Computed values

| Formula | Theory | Remark | Result |
|---|---|---|---|
| hexagonal Sc5Si3(10-10)/cubic Sc2O3(110) junction | r2SCAN+rVV10 | this method failed a lab check: work of separation | work per unit area to separate the interface into two free surfaces 1.87 J/m2 |
| Fd-3m ZnCr2O4(110) on Fd-3m Ge(110), fit 2 | r2SCAN+rVV10 | - | work per unit area to separate the interface into two free surfaces 1.68 J/m2; closest atomic contact across the interface 1.86 Å; interfacial dipole energy -0.551 eV |